Simulation summary

According to DFT-r2SCAN, LaCoAl6 (P4/mmm) has an enthalpy of formation of -0.37 eV per atom.
At the DFT-r2SCAN level, Ni2RuAl3 (P4/mmm) shows an enthalpy of formation of -0.71 eV per atom.
At the r²SCAN+U+rVV10 level, Li2TlMnBr6 (R-3) shows an enthalpy of formation of -1.24 eV per atom.
According to DFT-r2SCAN, Na2LiAu3 (P63/mmc) has an enthalpy of formation of -0.45 eV per atom.
According to r²SCAN+rVV10, NaHoCdCl6 (P-31c) has an enthalpy of formation of -2.15 eV per atom.
At the DFT-r2SCAN level, Y2ZnSi2 (P4/mbm) shows an enthalpy of formation of -0.73 eV per atom.
According to r²SCAN+U, NaNiPdO4 (Imma) has an enthalpy of formation of -1.05 eV per atom.
According to DFT-r2SCAN, GdMgPt (P-62m) has an enthalpy of formation of -0.97 eV per atom.
At the DFT-r2SCAN level, ScNiPtZn (F-43m) shows an enthalpy of formation of -0.71 eV per atom.
According to DFT-r2SCAN, La6Fe9Al5 (I4/mcm) has an enthalpy of formation of -0.20 eV per atom.
At the DFT-r2SCAN level, YRe4B4 (P42/nmc) shows an enthalpy of formation of -0.22 eV per atom.
At the r²SCAN+U level, RbNiVO4 (R-3) shows an enthalpy of formation of -2.10 eV per atom.
At the DFT-r2SCAN level, Li2TaNbS4 (P-6m2) shows an enthalpy of formation of -1.48 eV per atom.
At the r²SCAN+rVV10 level, Ba6AuI3Br2 (C2/m) shows an enthalpy of formation of -1.55 eV per atom.
At the r²SCAN+U level, NaGdCoWO6 (P21) shows an enthalpy of formation of -2.51 eV per atom.
According to DFT-r2SCAN, BaPdAg (C2/m) has an enthalpy of formation of -0.40 eV per atom.
According to DFT-r2SCAN, YSiS3 (P21/c) has an enthalpy of formation of -1.52 eV per atom.
At the r²SCAN+U level, Rb2UCl4F2 (C2/m) shows an enthalpy of formation of -2.72 eV per atom.
At the r²SCAN+U level, RaY2Mn2O7 (I4/mmm) shows an enthalpy of formation of -2.95 eV per atom.
According to DFT-r2SCAN, YHf5N6 (C2/m) has an enthalpy of formation of -1.90 eV per atom.
According to DFT-r2SCAN, La5Co2 (C2/c) has an enthalpy of formation of -0.03 eV per atom.
According to DFT-r2SCAN, Zr4W2Al3C3 (C2/c) has an enthalpy of formation of -0.60 eV per atom.
According to r²SCAN+U, CrTcF6 (C2/m) has an enthalpy of formation of -2.59 eV per atom.
At the DFT-r2SCAN level, IrAl2 (Pnma) shows an enthalpy of formation of -0.84 eV per atom.
According to DFT-r2SCAN, TcRu (P-6m2) has an enthalpy of formation of -0.07 eV per atom.
At the DFT-r2SCAN level, Pd4Te (Fdd2) shows an enthalpy of formation of -0.19 eV per atom.
At the DFT-r2SCAN level, Ba3SrPt2O9 (P-3m1) shows an enthalpy of formation of -1.95 eV per atom.
At the r²SCAN+U level, Sr2GaMoO6 (P21/c) shows an enthalpy of formation of -2.66 eV per atom.
According to DFT-r2SCAN, Pd2Cu2As (C2/c) has an enthalpy of formation of -0.17 eV per atom.
According to DFT-r2SCAN, ScTiGa2 (P4/mmm) has an enthalpy of formation of -0.55 eV per atom.
At the r²SCAN+rVV10 level, C24H42As2Cl2Pd (P-1) shows an enthalpy of formation of -0.11 eV per atom.
At the DFT-r2SCAN level, Pd8SbAs2 (C2/m) shows an enthalpy of formation of -0.39 eV per atom.